Simulation summary

a-InGaZnO (In:Ga:Zn = 1:4:1), O atom (bonded to 2 Ga and 1 Zn; 2.45 Å from the defect) at an O vacancy (charge 0; the missing O was bonded to 3 Ga; nearest metals Ga at 1.4 Å, Ga at 1.6 Å, Ga at 2.1 Å, Ga at 2.8 Å and Ga at 3.4 Å) by LAK on r2SCAN geometries (remark: such values missed their lab check; a learned potential made the glass) -> electric quadrupole coupling constant C_Q of the O-17 nucleus 4.75 MHz
clean (0001) facet of α-phase Al2O3, ordered monolayer of the phosphonic acid C12H24F3O3P (R-PO(OH)2 → RPO3H* + H*, R = 12,12,12-trifluorododecyl, H* on a surface anion) by BEEF-vdW on rev-vdW-DF2 geometries (remark: not checked against measurements; a small difference, which magnifies errors; at one density or more, includes a rearrangement of the surface; at one density or more, protons moved, so the layer isn't quite the equation's product) -> incremental reaction energy per added molecule (3.41 → 3.83 nm⁻², negative if exothermic) -2.1 eV
outdiffusion of hydrogen at the Al3Ta(110) surface with Al termination, the most weakly bound atom of an adsorbed layer of 10.0 H atoms/nm² (7 per cell), with the others left on the surface, from its most stable site up to 2.15 Å deep to that on the surface by r2SCAN+rVV10 on rescaled rev-vdW-DF2 geometries (remark: not checked against measurements) -> effective barrier for the overall process, ZPE not included 0.27 eV
amorphous SiO2 with a methylated surface, used as a model of SiOCH, having 2.8 Si-CH3 and 1.4 OH per square nanometer, bis(ethylbenzene)molybdenum adsorbed, 1.45 nm² cell by transition-state theory on HSE06-D3(BJ)//r2SCAN+rVV10 (remark: not checked against measurements; one patch of a glass that a learned potential made; the slab may have a lower form) -> Arrhenius activation energy of molecular desorption at 250 °C 0.87 eV, common logarithm of k_des in s⁻¹ for the molecularly adsorbed species leaving intact at 150 °C 8.0, common logarithm of k_des in s⁻¹ for the molecularly adsorbed species leaving intact at 250 °C 10.0, common logarithm of k_des in s⁻¹ for the molecularly adsorbed species leaving intact at 350 °C 11.3, common logarithm of k_des in s⁻¹ for the molecularly adsorbed species leaving intact at 450 °C 12.2
a-In-Ga-O (cation ratio In:Ga = 3:1), Ga atom (bonded to 4 O; 3.73 Å from the defect) at an O vacancy (charge +2; the missing O was bonded to 2 In and 1 Ga; nearest metals In at 2.5 Å, In at 2.6 Å, Ga at 2.9 Å, Ga at 3.1 Å and In at 3.5 Å) by HSE06 on r2SCAN geometries (remark: such values missed their lab check; a learned potential made the glass; the sign means little, as η is near 1) -> ⁷¹Ga quadrupole coupling constant (C_Q) -7.5 MHz
gas-phase reaction FeI2⁻ → FeI + I⁻ by ωB97M-V//ωB97X-D3(BJ) (remark: not checked against measurements; a ground state's spin is unsure) -> dissociation energy D_0 3.01 eV
surface reaction CCHCH2CHCCH2CH2CHO(ads) + O(ads) → CCHCH2CHCCH2CH2CO(ads) + OH(ads) on Ir(111) by harmonic transition-state theory on optB88-vdW//rev-vdW-DF2 (remark: the same calculation in rev-vdW-DF2 missed its lab check on barriers) -> log₁₀(k1/s⁻¹), forward step, per site with θ = 1 for each adsorbed reactant, T = 200 °C 7.0, log₁₀(k1/s⁻¹), forward step, per site with θ = 1 for each adsorbed reactant, T = 300 °C 8.1, log₁₀(k1/s⁻¹), forward step, per site with θ = 1 for each adsorbed reactant, T = 400 °C 8.9, log10 of the reverse reaction rate per site in s⁻¹ at unit coverages and 300 °C 2.8
amorphous Si3N4 surface with 4.3 NH2 nm⁻² and 4.3 NH nm⁻², reaction N-H* + Si3H8 → N-SiH(SiH3)2* + H2, 1.16 nm² cell by r2SCAN+rVV10 (remark: this method missed its lab check on barriers; a higher saddle may lie on the way; a lower path may exist; its edge-sharing tetrahedra may be unusually reactive; one patch of a glass that a learned potential made; the slab has a lower form) -> activation barrier from the adsorbed state 1.45 eV, energy of the transition state with respect to the separated reactants 0.85 eV
SiH2Cl2 on clean Ge(100)-p(2×2) with buckled dimers, coverage 0.78 per nm², reacted: split into SiH2Cl (on Ge) and Cl (on Ge), 1 Si-Cl bond opened by rev-vdW-DF2//r2SCAN+rVV10 (remark: the same calculation in r2SCAN+rVV10 missed its lab check; other products may be lower) -> reactive adsorption energy E_ads vs. gas-phase adsorbate (more negative = stronger binding) -1.27 eV
diamond cubic silicon, Cl_i-S_Si associate, charge 0, spin 1/2, about Cs symmetry, nucleus: Si with 3 Si at 2.30 to 2.31 Å, with the most spin by r2SCAN on HSE06 geometries -> spin-up minus spin-down electron count in the atom's Voronoi cell 0.427 electrons
3C-SiC (space group F-43m), Se on C's site, charge +1, 1 unpaired electron, no free-carrier scattering, 1e20 defects/cm³, 300 K, relaxation-time approximation by r2SCAN + T-matrix and Boltzmann transport (remark: this method missed its lab check on dopants that give free carriers; the defect's scattering is probably a little low; leaves out scattering by the defect's spin or reorientation; may not be converged in the phonon mesh; sensitive to a small gap between the defect's levels) -> ν at 50% cumulative κL 2.1 THz, phonon mean-free-path threshold below which 50% of heat conduction occurs 2400 nm
MoH(ads) + H(ads) → Mo(ads) + H2(ads) on Si-terminated tetragonal MoSi2(112) by rev-vdW-DF2 (remark: this method missed its lab check; probably too high; only an estimate, as no saddle converged) -> energy barrier measured from the isolated adsorbed reactants 0.90 eV
a-In-Ga-O (cation ratio In:Ga = 1:1), O atom (neighbours Ga at 1.80 Å (which has 5 O), Ga at 1.86 Å (4 O), In at 2.07 Å (4 O); 3.74 Å from the defect) at an O vacancy holding one H (charge 0; as H on metal; the missing O was bonded to 3 In; nearest metals In at 1.9 Å, In at 2.1 Å, Ga at 3.2 Å, In at 3.3 Å and In at 3.5 Å) by HSE06 on r2SCAN geometries (remark: a learned potential made the glass; it may ionize in a larger cell; this form is never the stable one in HSE06) -> s-orbital spin population in the atom's PAW sphere 0.007 electrons, p spin population ρp inside the atom's PAW sphere 0.053 electrons
bare W(110) surface, reaction EtSH → C2H5S* + H* (by C-H scission; EtSH = ethanethiol), 1.13 nm² cell by optB88-vdW//r2SCAN+rVV10 (remark: not checked against measurements) -> reaction energy from the separated reactants to the adsorbed products -1.84 eV
attack of aqueous F⁻, accompanied by NH4⁺, on SiO2 (modeled by the Si(OSiH3)2F-OSiH3 cluster) with rupture of the Si–O bond, 3 further explicit waters, etchant at 1 mol/L, its parts already together, associative path by r2SCAN-D4/SMD//B3LYP-D4 (remark: this method missed its lab check) -> Gibbs free energy barrier at 25 °C (largest rise from the reactants or any preceding minimum) 56.1 kJ/mol, log10(k_Eyring/s⁻¹) per bond at 25 °C with 1 mol/L pre-associated etchant 3.0
wurtzite BeO with Mg on 41.7% of the cation sites, stress-free, one quasi-random Be28Mg20O48 cell by r2SCAN+rVV10 -> effective coordination number of beryllium 3.8, average length of bonds to Be 1.666 angstrom, effective coordination number of magnesium 4.0, average length of bonds to Mg 1.937 angstrom, effective coordination number of oxygen 3.2, average length of bonds to O 1.724 angstrom
bare Ru(0001), band of the C-H stretch of CH3 bonded to N (the higher in wavenumber of 2 such; 2 modes per cell) at the reacting site before the step NMe2* + H* → HNMe2 (earlier: HNMe2 dissociates at a bond to H), 1.0 nm² cell by r2SCAN+rVV10 (remark: not checked against measurements) -> IR band intensity per simulation cell (electric field along the surface normal) 27 km/mol
gas-phase reaction CFClI2⁻ → CClI2⁻ + F by ωB97M-V//ωB97X-D3(BJ) (remark: not checked against measurements) -> dissociation energy D_0 3.80 eV
dissociation of adsorbed AlH2Cl into adsorbed AlH2 and Cl on Cu(111) by rev-vdW-DF2 -> TS Al···Cl distance (bond cleavage) 3.38 angstrom, imaginary frequency of the transition state (magnitude, rigid slab) 65 1/cm, net atomic Bader charges summed over the adsorbate in the transition state 0.12 e, ZPE(TS) − ZPE(reactant state) -0.03 eV
the gas-phase reaction Mg(iPr)2 → Mg(iPr) + iPr by a collision-limit estimate on r2SCAN-D4//PBE0-D3(BJ) (remark: not checked against measurements) -> upper bound on log10(k∞/s⁻¹) at 200 °C 0.3, upper bound on log10(k∞/s⁻¹) at 300 °C 3.6, upper bound on log10(k∞/s⁻¹) at 400 °C 6.0
OH⁻-mediated Si–O bond scission in the SiO2 model cluster Si(OH)3-OSi(OH)F2 in water, 3 further explicit waters, etchant at 1 mol/L, associative path by ωB97M-V/C-PCM//B3LYP-D4 (remark: this method missed its lab check) -> Gibbs free energy barrier at 25 °C (largest rise from the reactants or any preceding minimum) 73.5 kJ/mol, common logarithm of the transition-state theory (TST) rate per bond per second in 1 molar etchant at 25 °C -0.1
cubic Y2O3 (space group Ia-3), Sn on Y's site, charge +1, on the Y site with 6 O at 2.28 Å, atom: Y with 6 O at 2.24 to 2.38 Å, 3.5 Å from the defect by DFT (r2SCAN) -> ground-state partial charge on yttrium from Bader analysis 2.20 e, Y Bader charge variation ΔQ with respect to the perfect lattice 0.00 e
Rh-substituting Cu at the [001] symmetric tilt Σ5 (310) grain boundary in CsCl-type RhAl, substituting on the most open Rh site, one solute atom per 0.84 nm² by DFT (r2SCAN) (remark: not checked against measurements) -> bulk-to-segregation-site energy difference for the solute, substitutional in bulk RhAl as reference (negative = exothermic segregation) -0.31 eV
the gas-phase dissociation CuClBr⁺ (rearranged) → CuCl⁺ + Br by ωB97M-V//ωB97X-D3(BJ) (remark: not checked against measurements) -> dissociation energy D_0 2.03 eV